DFT results

Formula  Space group  System  Functional  Remark  Isotropic ⁹¹Zr hyperfine coupling a [MHz]
monoclinic ZrO2  P21/c  Si on Zr's site next to Y on Zr's site, charge 0, spin 1/2, about C1 symmetry, nucleus: Zr with 7 O at 2.05 to 2.22 Å, 2.19 Å from the atom with the most spin  PBEsol on HSE06 geometries  a lower, rearranged state exists; the isotropic part is numerically unsure by about 3 MHz; the isotropic part lacks core polarization  11.4